Calculated properties

Task: estimate the HSE06 result for Pb2FeO2BrCl (Cm).
Answer: largest sphere-integrated Fe moment magnitude 3.30 μB